DFT results

PET-MAD-S 1.6 (machine-learned potential) predicts that YScN2 in P3m1 (remark: without LO-TO splitting) has a highest optical phonon frequency at Γ of 611 cm⁻¹.

DFT (PBEsol) predicts that Cu4In3GaO8 in P2/m (+3% uniaxial strain along [100], other dimensions held) (remark: doubtful: the gap is so narrow that the bands may be inverted) has a conduction-band effective mass of 0.47 m₀.

DFT-LDA gives InBP2 in R3m (-1.5% biaxial strain in the (10-10) plane) a density of states within about 0.2 eV of the Fermi energy of 0.080 states/eV per atom.

MACE-MPA-0 (machine-learned potential) predicts that ordered In1.5Al0.5O3 in R3 (biaxial ε∥ = -2.4%, (0001) plane) has a minimum optical phonon frequency ω_min at the Γ point (imaginary modes negative) of 131.0 cm⁻¹.

MS2 predicts that PtMo3Se5Te3 in P3m1 has a density of states within about 0.4 eV of the Fermi energy of 0.230 states/eV per atom.

r2SCAN meta-GGA predicts that Ga2Al2PAs3 in P-4m2 (biaxial ε∥ = +0.5%, (001) plane) has a strain component in the direction normal to (001) of -0.479 %.

DFT (PBEsol) gives W5Ge3 in P63/mcm (biaxial ε∥ = -1%, (10-10) plane) a density of states within about 0.4 eV of the Fermi energy of 0.684 states/eV per atom, an energy relative to the unstrained structure of 3.755 meV/atom and an average of the two in-plane principal stresses (tension taken as positive) of -4.019 GPa.

r2SCAN meta-GGA predicts that TaW5N6 in Cm (remark: doubtful: it includes the strain energy of another functional's geometry) has an E_form of -0.35 eV per atom.

RPBE gives orthorhombic MgSiN2 in Pna21 (+2% biaxial strain in the (010) plane) an orientationally averaged effective hole mass (harmonic average) of 1.496 m₀.

r2SCAN meta-GGA predicts that ordered Ge0.875Sn0.125 in Amm2 (remark: doubtful) has a density of states within about 0.2 eV of the Fermi energy of 0.018 states/eV per atom.

r2SCAN meta-GGA gives ordered ZnSe0.5Te0.5 in R3m a bulk modulus of 56 GPa.

rev-vdW-DF2 gives CuSiSb2 in P4/mmm (remark: doubtful) an average electron speed at the Fermi level of 9.998 10⁵ m/s.

r²SCAN0 gives Ca2ZrTiO6 in Fm-3m a computed smallest direct gap of 5.102 eV.

DFT-LDA predicts that Hf2N2S in P63/mmc has an orientationally averaged effective hole mass (harmonic average) of 0.426 m₀.

DFT-LDA gives a freestanding sheet of ordered GaSe0.5S0.5 (biaxial in-plane strain ε = -0.5%) (remark: doubtful) an orientationally averaged effective hole mass (harmonic average) of 0.272 m₀.

HSE06@PBE predicts that tetragonal KHF2 (+0.75% uniaxial deformation along [100]) has a computed energy band gap of 9.10 eV.

DFT (PBE) predicts that HfZr2TiS8 in P-4m2 has a cell volume per atom of 20.2 Å³/atom.

PET-MAD-S 1.6 (machine-learned potential) gives TiTaSi2 in R-3m a bulk modulus of 139 GPa.

r2SCAN meta-GGA gives Fe3Al in Fm-3m an average electron speed at the Fermi level of 3.009 10⁵ m/s and a largest atomic spin magnetic moment of 2.574 μ_B. Experiment gives Fe3Al (Fm-3m) an ordered moment of 2.14 μB (D03, for Fe, the other Fe site, not Fe1).

DFT (PBE) predicts that Ba2AgSb in Fm-3m (biaxial ε∥ = +0.5%, (110) plane) (remark: without LO-TO splitting) has a highest optical phonon frequency at Γ of 88 cm⁻¹.

r²SCAN+SOC predicts that HfMoN2 in P-6m2 has a density of states within about 0.2 eV of the Fermi energy of 0.399 states/eV per atom and an average electron speed at the Fermi level of 4.693 10⁵ m/s.

LAK predicts that TaNb3C2N2 in Pm has a density of states within about 0.2 eV of the Fermi energy of 0.514 states/eV per atom.

RPBE predicts that CsCl-type TaW (remark: doubtful: it includes the strain energy of another functional's geometry) has an energy relative to the Cmmm phase of -35.01 meV/atom.

DFT-LDA predicts that Hg2CuTi-type Ti2CoSi (biaxial ε∥ = -2%, (001) plane) has a net magnetization of 0.69 Bohr magnetons per atom.